Computed values

Q: What does B2GP-PLYP-D3(BJ)//ωB97X-D3(BJ) give for the gas-phase dissociative electron attachment e⁻ + Nb(SiMe3)Cl4 → NbCl4 + SiMe3⁻ (remark: not checked against measurements)?
A: The thermochemical threshold energy at 0 K is 1.03 eV.

Task: estimate the DD-r2SCAN result for the point defect C(Al) in alpha-Al2O3 in R-3c, rhombohedral (total spin moment of 1 μB in the -2 charge state and 2 μB in the -3 charge state) (remark: one charge is never the lowest (negative U); the spin is unsure; such barriers missed their lab check, and real ones can be far lower).
Answer: classical capture barrier from the configuration-coordinate curves (electron capture at charge -2) 0.47 eV and Marcus capture barrier (electron capture at charge -2) 0.27 eV

Q: What does r²SCAN give for O vacancy with added F near the amorphous HfO2/amorphous SiO2 interface (a-SiO2 side of interface 1, d = 0.8 Å) (remark: one site in one model; not checked against measurements)?
A: The passivation reaction energy (negative if exothermic) exchanging atoms with F2 molecules (Fermi level at mid-gap of amorphous HfO2) is -4.19 eV and the passivation reaction energy (negative if exothermic) from HF, releasing 1/2 H2 (Fermi level at mid-gap of amorphous HfO2) is -1.38 eV.

Q: What does binary-encounter-Bethe (BEB) theory on G0W0 levels//ωB97X-D3(BJ) give for gaseous MoCpH2 (name: (cyclopentadienyl)dihydridomolybdenum) (remark: not checked against measurements)?
A: The electron-impact ionization rate coefficient (Maxwellian electrons, kT = 2 eV) is 1e-15 m³/s, the electron-impact ionization rate coefficient (Maxwellian electrons, kT = 3 eV) is 6.4e-15 m³/s, the electron-impact ionization rate coefficient (Maxwellian electrons, kT = 5 eV) is 3.4e-14 m³/s and the electron-impact ionization rate coefficient (Maxwellian electrons, kT = 10 eV) is 1.5e-13 m³/s.

Task: estimate the DD-PBE0 on HSE06 geometries result for the point defect Fe(Ge) in tetragonal GeO2 (charge +1, spin 3/2, about D2h symmetry, nucleus: O with 3 Ge at 1.87 to 1.90 Å, 3.44 Å from the atom with the most spin, mean of 4 alike).
Answer: isotropic ¹⁷O hyperfine coupling a -1.71 MHz, axial ¹⁷O hyperfine coupling b (A∥ = a + 2b) -0.56 MHz, quadrupole coupling eQVzz/h of ¹⁷O 8.05 MHz and net spin on the atom (in its Voronoi cell) 0.008 electrons

Task: estimate the DD-r2SCAN result for the (Hf(In)–O(i)) defect complex in bixbyite In2O3 in Ia-3, cubic (lowest-energy structure taken separately for each charge) (remark: the pair may not be bound; not checked against measurements).
Answer: relaxation volume (charge +2, Fermi level at the valence band top) 9.5 Å³ and relaxation volume (charge +2, Fermi level at the conduction band bottom) 20.9 Å³

Task: estimate the r²SCAN result for non-polar orthorhombic (Pbcn) HfO2 with Y on 12.5% of the cation sites and Mo on 6.25% of the cation sites (stress-free, one quasi-random Hf26Y4Mo2O64 cell) (remark: not checked against measurements).
Answer: energy relative to the polar Pca21 phase 19.2 meV per formula unit

Task: estimate the LDA on r2SCAN+rVV10 geometries result for a short-circuited Ru(0001)/wurtzite AlN(0001)/Ru(0001) capacitor (8 cation planes thick, hcp Ru strained to fit the film, abrupt single-domain model, with 1/3 H added for each outermost cation at its top interface) (remark: not checked against measurements; sensitive to the k-mesh).
Answer: difference between the polarities in the two interfaces' mean electron barrier (polarized up minus down) -0.09 eV

Q: What does HSE give for the (Nb(Zr)–V(Zr)) defect complex in monoclinic O2Zr in P21/c, monoclinic (lowest-energy structure taken separately for each charge) (remark: the supercell may bias an open shell's anisotropy; not checked against measurements)?
A: The slope of the formation energy with tensile biaxial strain in the (001) plane (charge -4, Fermi level at the valence band top) is -285 meV/% and the slope of the formation energy with tensile strain under uniaxial stress along [100] (charge -4, Fermi level at the valence band top) is -175 meV/%.

Task: estimate the r2SCAN+rVV10//rev-vdW-DF2 result for Al(CH3)3 on N(CH3)2/Mo(110) at a precoverage of 4.5 N(CH3)2/nm² (surface cell area 1.12 nm²) (remark: the same calculation in rev-vdW-DF2 missed its lab check on clean surfaces; an adsorbed state may be short-lived; it binds differently on the clean surface).
Answer: change in adsorption energy from the clean surface (positive if weaker) 1.65 eV

Task: estimate the r2SCAN+rVV10//rev-vdW-DF2 result for the reaction Ru(CO)5* → Ru(CO)4* + CO* on Al-terminated RuAl(100) precovered with 6.2 CO per nm² (1.61 nm² cell) (remark: the same calculation in rev-vdW-DF2 missed its lab check on clean surfaces' barriers; any barrier to entering the layer is left out).
Answer: energy of the transition state relative to the gas-phase reactant -1.94 eV

Task: estimate the CCSD(T)//ωB97X-D3(BJ) result for the gas-phase ligand exchange ZrH2F2 + SiH4 → ZrH3F + SiH3F (remark: not checked against measurements; the saddle lies below the separated products; its basis overbinds saddles with such heavy atoms, so the barrier is probably too low).
Answer: activation enthalpy at 298 K (from separated reactants, singlet path) 98.2 kJ/mol

Q: What does r²SCAN give for an O atom (bonded to 2 Ga and 2 Zn; 2.82 Å from the defect) at an O vacancy (charge +2; the missing O was bonded to 2 Ga and 1 Zn; nearest metals Zn at 2.4 Å, Ga at 2.5 Å, Ga at 2.8 Å, Ga at 2.9 Å and Zn at 3.3 Å) in a-GaZnO (Ga:Zn = 2:1) (remark: not checked against measurements; a learned potential made the glass; without the cell's charged background, about 0.2 eV higher per unit of positive charge; with the core hole its sign may differ)?
A: The initial-state O 1s binding-energy shift (relative to its element's mean in the defect-free film) is 0.31 eV and the initial-state O 1s binding-energy shift (relative to the same atom without the defect) is 0.36 eV.

Q: What does r2SCAN-D4//ωB97X-D3(BJ) give for the gas-phase dissociative ionization e⁻ + Co(CO)2(NO)(thf) → Co(CO)(NO)(thf) + CO⁺ + 2 e⁻ (thf: tetrahydrofuran) (remark: not checked against measurements)?
A: The thermochemical threshold energy at 0 K is 15.38 eV.

Q: What does ωB97M-V/SMD//B3LYP-D4 give for the aq. reaction producing Si(OH)4 + SbH3 from H2O + Si(OH)3(SbH2) (1 molar in pure water, molecules treated as undissociated, explicit solvent omitted) (remark: checked against only a few measurements)?
A: The Gibbs energy of reaction at 25 °C is -97.0 kJ/mol and the electronic energy of reaction is -80.9 kJ/mol.

Task: estimate the r2SCAN+rVV10 on r2SCAN geometries result for one impact of a neutral 50 eV Ar atom on fluorinated monoclinic HfO2(-111), with 18.3 F per nm², after adding 6.1 HF per nm² (incident along the normal, on a line that passes 1.12 Å from H 2.2 Å below the top and 0.58 Å from O 2.9 Å below the top, slab at 0 K, at the moment of the greatest force on the projectile) (remark: not checked against measurements; one trajectory, not a mean).
Answer: potential energy (relative to the slab at rest and the projectile far away) 16.06 eV

Task: estimate the GGA-PBEsol result for monoclinic (P21/c) Hf0.5Zr0.5O2 (clamped to the polar phase's (011) plane at +3% biaxial strain, in its own lowest orientation, one quasi-random Hf16Zr16O64 cell) (remark: not checked against measurements).
Answer: calculated band gap 3.86 eV

Q: What does LAK on r2SCAN geometries give for an O vacancy holding one H (charge 0; as H on metal; the missing O was bonded to 1 In and 2 Ga; nearest metals Ga at 1.7 Å, Ga at 2.1 Å, In at 3.0 Å, Ga at 3.2 Å and Ga at 3.3 Å) in amorphous In-Ga-Zn oxide (In:Ga:Zn = 1:4:1) (remark: not checked against measurements; a learned potential made the glass; it may ionize in a larger cell; this form is never the stable one in HSE06)?
A: The standard deviation of the whole ESR pattern from In, Ga and H hyperfine splittings is 787.5 mT, the standard deviation of the whole ESR pattern from In, Ga and H hyperfine splittings (without the nucleus that adds most) is 16.0 mT and the participation ratio of the spin (as a share of a cell of about 170 atoms) is 0.026.

Task: estimate the PBE0-D3(BJ)//ωB97X-D3(BJ) result for the Cr(CO)5 + C2H4 dissociation channel of the isolated Cr(C2H4)(CO)5 molecule (remark: not checked against measurements).
Answer: bond dissociation energy at 0 K 1.17 eV

Q: What does r2SCAN+rVV10 give for the reaction As-Se + H2 → As-H + H-Se of one molecule with one As-Se bond in As2Se3 (amorphous) (in the product, at one 2.52 Å As–Se bond picked for a low product, with the attacked As bonded to 3 Se, and the leaving Se to 2 As at 87° to the bond) (remark: a learned potential made the glass)?
A: The distance from the attacked As to the leaving Se is 3.49 Å, the distance from the attacked As to the molecule's attacking H is 1.53 Å, the distance from the molecule's attacking H to the transferred H is 5.41 Å and the distance from the leaving Se to the transferred H is 1.49 Å.

Task: estimate the LAK on r2SCAN geometries result for an O atom (bonded to 1 In and 4 Zn; 2.88 Å from the defect) at an O vacancy holding two H (charge 0; as two H on metals; the missing O was bonded to 2 In, 1 Ga and 1 Zn; nearest metals In at 2.0 Å, In at 2.2 Å, Ga at 2.3 Å, Zn at 2.8 Å and Ga at 3.3 Å) in a-In–Ga–Zn–O with cation ratio In:Ga:Zn = 3:1:2 (remark: such values missed their lab check; a learned potential made the glass; includes a lasting rearrangement of the glass).
Answer: quadrupole coupling C_Q of ¹⁷O 1.14 MHz

Task: estimate the RPBE on r2SCAN geometries result for amorphous Ta40W35Si25 with one added La atom (relaxed from the largest voids, site-averaged) (remark: not checked against measurements; a learned potential made the glass; the glass settled further at some sites).
Answer: solution energy (against bulk La) 2.74 eV

Task: estimate the HSE result for the point defect Zn(i) in 4H-CSi in P63mc, hexagonal (neutral defect in the 4H polytype) (remark: from a small supercell, whose images affect the defect strongly).
Answer: distance from Zn to Si (the nearest Si) 2.09 Å, stretching force constant between Zn and Si (the nearest Si) 16.6 eV/Å², distance from Zn to Si (the 2nd nearest Si) 2.25 Å and stretching force constant between Zn and Si (the 2nd nearest Si) 10.1 eV/Å²

Task: estimate the rev-vdW-DF2 result for CF3C(O)CC(CF3)O on Rh(100).
Answer: net Bader charge on the adsorbate -1.18 e, work function change on adsorption (one adsorbate per 1.82 nm²) 0.30 eV and highest harmonic wavenumber of the adsorbate 1477 cm-1

Q: What does r2SCAN-D4/SMD//B3LYP-D4 give for NH3-assisted hydrolysis of the Si-O bond in Si(OH)3-OB(OH)2 (a borosilicate glass cluster model) in aqueous solution (associative pathway, 3 additional explicit waters, etchant concentration 1 mol/L) (remark: this method missed its lab check; the change with temperature is unreliable)?
A: The log10 of the Eyring rate per bond in s⁻¹ (80 °C, 1 mol/L of etchant) is 4.4.

Q: What does HSE06 ΔSCF on r2SCAN+rVV10 geometries give for an O atom (bonded to N and Si of the surface) of adsorbed atomic O on (0001) surface of β-Si3N4 with 6.0 F/nm² and 6.0 NH/nm² (surface coverage 0.67 nm⁻²) (remark: its lab check passed, but had no case like this; a bond of the surface opens)?
A: The core-level O 1s binding energy (from the vacuum level of the adsorbate-free surface, calibrated to one measured line) is 537.83 eV.

Q: What does ωB97M-V/SMD//B3LYP-D4 give for the aqueous oxidation of the Ge-Si bond of GeH3-SiH3 (a cluster model of SiGe) by H2O2 with F⁻ (3 further explicit waters, etchant at 1 mol/L, its parts already together, multistep oxidation) (remark: this method missed its lab check; the change with temperature is unreliable; ωB97M-V's barriers for Ge and SiGe are far above those from measured etch rates)?
A: The Gibbs energy barrier at 80 °C (largest rise from the reactants or any minimum reached first) is 104.2 kJ/mol and the log10 of the Eyring rate per bond in s⁻¹ (80 °C, 1 mol/L of preassociated etchant) is -2.5.

Task: estimate the r2SCAN+rVV10 result for the etch step (*Si)(*SiH)2SiF + F(g) → (*SiH)2SiF2 + *Si• (F• breaking the Si-Si back bond) on Si(110):H (1 H per top Si) (1.25 nm² surface cell).
Answer: change in the cell's outward dipole (with the products adsorbed, from the surface before the step) -0.13 e Å

Q: What does harmonic transition-state theory on r2SCAN+rVV10//rev-vdW-DF2 give for the reaction Ni(tmeda)(C2H5)Cl* → Ni(tmeda)(C2H4)Cl* + H* on Al-terminated Ni2Al3(10-11) (tmeda: tetramethylethylenediamine) (remark: the same calculation in rev-vdW-DF2 missed its lab check on barriers; a bond is so stretched that an adsorbate may be little more than its pieces; a pose with a barely broken bond is lower; further bonds break past the saddle)?
A: The log10 of the forward rate constant in s⁻¹ (200 °C) is -1.6, the log10 of the forward rate constant in s⁻¹ (300 °C) is 1.0 and the log10 of the forward rate constant in s⁻¹ (400 °C) is 2.7.

Q: What does HSE06 on r2SCAN geometries give for O interstitial at the perfect 1/3⟨11-20⟩(0001) screw dislocation in AlN in P63mc, hexagonal (Burgers vector 1/3⟨11-20⟩, line along ⟨11-20⟩, core structure: shuffle set, in the middle of a six-membered ring, one defect per 12.4 Å of line) (remark: not checked against measurements)?
A: The transition level above the bulk valence band (+1/0, in the bulk) is 1.82 eV and the transition level above the bulk valence band (0/-2, in the bulk) is 3.31 eV.

Task: estimate the ωB97X-D3(BJ) result for the gas-phase protolysis WHCp2(OH) + H2O → WCp2(OH)2 + H2.
Answer: W-H distance (reacting bond in the first reactant) 1.70 Å, W-H Mayer bond order (reacting bond in the first reactant) 0.90, Hirshfeld charge on the W in the first reactant 0.32 e, H-O distance (reacting bond in the second reactant) 0.96 Å and H-O Mayer bond order (reacting bond in the second reactant) 1.00

Q: What does r2SCAN+rVV10 give for the band of the Ru-O stretch of O bonded to Mo and Ru (mixed with the Mo-Cl stretch of Cl bonded to Mo; the higher in wavenumber of 2 such; one mode per cell) at the reacting site after the step MoO2Cl2 → MoO2Cl* + Cl* on bare Ru(0001) (1.0 nm² cell) (remark: such values missed their lab check in r2SCAN+rVV10; the product may have lower forms)?
A: The harmonic wavenumber is 433 cm-1.